{"formula": "NbCo4Al", "sg": "F-43m", "case": "+1.5% uniaxial strain along [001]", "xc": "PBEsol", "cell volume per atom [Å³/atom]": 11.8}
{"formula": "IrZnCuGa", "sg": "F-43m", "xc": "HSE06", "lowest zone-center optical phonon frequency (negative if imaginary) [1/cm]": 115.6}
{"formula": "Sn2Pb3MgS6", "sg": "P3m1, No. 156", "xc": "PET-OMAD-S (machine-learned potential)", "single-crystal elastic constant C44 [GPa]": 46.70, "polycrystalline Poisson's ratio ν (Hill average)": 0.292, "polycrystalline longitudinal sound velocity [km s⁻¹]": 3.893, "speed of sound (shear waves, polycrystal) [km s⁻¹]": 2.110, "Debye temperature derived from elastic moduli [K]": 244.4}
{"formula": "SnPtZn", "sg": "F-43m, No. 216", "xc": "HSE06", "calculated band gap [eV]": 0.00}
{"formula": "Cu2LaSrSb2", "sg": "P-3m1, No. 164", "xc": "PET-MAD-S 1.6 (machine-learned potential)", "formation enthalpy [eV atom⁻¹]": -0.88}
{"formula": "PdMoZr2", "sg": "P4/mmm, No. 123", "xc": "PET-MAD-S 1.6 (machine-learned potential)", "cell volume per atom [Å³/atom]": 18.7}
{"formula": "anti-Ruddlesden-Popper Ca4P2O", "xc": "PBEsol", "K0 [GPa]": 66}
{"formula": "PdNiRh4La2B2", "sg": "I4/mmm, No. 139", "xc": "MACE-MPA-0 (machine-learned potential)", "remark": "without LO-TO splitting", "highest-frequency Γ mode without LO–TO splitting [1/cm]": 502}
{"formula": "In3Al2N5", "sg": "R3m", "xc": "DD-r2SCANH", "calculated band gap [eV]": 1.55, "lab value": "Al0.40In0.60N (alloy, P63mc): optical gap 2.3 eV (film, 298 K, apparent gap, high residual carrier concentration, optical transmittance)"}
{"formula": "ordered NaSe0.5S0.5", "sg": "P63mc, No. 186", "xc": "LDA", "cell volume per atom [Å³/atom]": 21.8}
{"formula": "In2Mg2BrCl5", "sg": "I4/mmm, No. 139", "xc": "GAM", "cell volume per atom [Å³/atom]": 27.0}
{"formula": "AlPdMo3Ti3", "sg": "R3, No. 146", "xc": "HSE06", "near-Fermi-level density of states (DOS, window half-width ≈ 0.2 eV) [states/eV per atom]": 0.660}
{"formula": "Hg3Cd2STe4", "sg": "R3m, No. 160", "xc": "AM05", "cell volume per atom [Å³/atom]": 33.0}
{"formula": "HfSn3Zr4C2", "sg": "Fmmm", "xc": "PBEsol", "cell volume per atom [Å³/atom]": 19.3}
{"formula": "ScK2SbTeS3", "sg": "Pm, No. 6", "xc": "PBEsol", "speed of sound (shear waves, polycrystal) [km s⁻¹]": 2.482, "Debye temperature derived from elastic moduli [K]": 276.4}
{"formula": "ordered AlSb0.75As0.25", "sg": "R-3m, No. 166", "xc": "PET-OMAD-S (machine-learned potential)", "remark": "without LO-TO splitting", "highest-frequency Γ mode without LO–TO splitting [1/cm]": 271}
{"formula": "IrCo3Nb4", "sg": "I4/mmm, No. 139", "xc": "MACE-MPA-0 (machine-learned potential)", "K0 [GPa]": 205}
{"formula": "GaInZn4Sr2Ge2", "sg": "Amm2, No. 38", "xc": "PET-OMAD-S (machine-learned potential)", "K0 [GPa]": 56}
{"formula": "Ti3Ni3InGa2", "sg": "Amm2", "xc": "HSE06", "near-Fermi-level density of states (DOS, window half-width ≈ 0.4 eV) [states/eV per atom]": 0.373, "largest normal-mode wavenumber at the simulation cell's Brillouin-zone center [1/cm]": 280.8}
{"formula": "PtIrLa", "sg": "Imma, No. 74", "xc": "r2SCAN", "near-Fermi-level density of states (DOS, window half-width ≈ 0.2 eV) [states/eV per atom]": 0.642, "unscreened plasma energy averaged over polarisation directions [eV]": 3.811, "orientation-averaged ρλ product [10⁻¹⁶ Ω m²]": 14.42}
{"formula": "Ge5SSe2Te2", "sg": "R3m, No. 160", "xc": "r2SCAN", "remark": "doubtful: it relaxed to a cell whose proportions differ from the given one's by over 8%", "K0 [GPa]": 32}
{"formula": "Mo4TaN5", "sg": "Amm2, No. 38", "xc": "PBEsol", "near-Fermi-level density of states (DOS, window half-width ≈ 0.2 eV) [states/eV per atom]": 0.473, "polycrystalline shear modulus in the Voigt-Reuss-Hill approximation [GPa]": 192.3, "Hill-averaged Young's modulus [GPa]": 492.4, "polycrystalline Poisson's ratio ν (Hill average)": 0.280, "polycrystalline longitudinal sound velocity [km s⁻¹]": 7.749, "speed of sound (shear waves, polycrystal) [km s⁻¹]": 4.281}
{"formula": "BeZnS2", "sg": "I-42d", "xc": "SG4", "formation enthalpy [eV atom⁻¹]": -0.87}
{"formula": "GaInSc2N4", "sg": "Amm2, No. 38", "xc": "r2SCAN", "maximum distance from N to its first-shell neighbors [Å]": 2.167}
{"formula": "Y2SSe2", "sg": "Immm, No. 71", "xc": "PBEsol", "remark": "without LO-TO splitting", "highest-frequency Γ mode without LO–TO splitting [1/cm]": 266}
{"formula": "Rb3AuC4N4", "sg": "R3c", "xc": "HISS+SOC", "calculated band gap [eV]": 6.12}
{"formula": "GdAsO4", "sg": "I41/amd, No. 141", "xc": "PBE0", "cell volume per atom [Å³/atom]": 13.6}
{"formula": "ScGaCs2O4", "sg": "P2/m, No. 10", "xc": "r2SCAN+D3(BJ)", "directionally averaged hole effective mass (harmonic mean) [m0]": 0.980}
{"formula": "ZnSiPAs", "sg": "Cc, No. 9", "xc": "r2SCAN", "cell length a [Å]": 7.765, "b lattice parameter [Å]": 7.766, "unit cell dimension c [Å]": 6.578, "mass density [g/cc]": 4.111, "mean nearest-neighbour distance [Å]": 2.310, "lattice angle β of the conventional cell [degrees]": 125.7}
{"formula": "In2ScGaN4", "sg": "Cm, No. 8", "xc": "DD-r2SCANH", "calculated band gap [eV]": 2.34}
{"formula": "SnAgIrHf", "sg": "I-4m2, No. 119", "xc": "PBEsol", "remark": "doubtful: the cell is unstable against strain in DFT", "single-crystal elastic constant C11 [GPa]": 237.1, "single-crystal elastic constant C12 [GPa]": 118.1, "single-crystal elastic constant C13 [GPa]": 161.9, "single-crystal elastic constant C33 [GPa]": 199.1, "single-crystal elastic constant C44 [GPa]": 70.76}
{"formula": "B4N2PAs", "sg": "P3m1", "case": "+0.75% shear strain between [11-20] and [0001]", "xc": "HSE03", "elastic strain energy [meV/atom]": 0.254, "shear component of the stress tensor [GPa]": 1.188}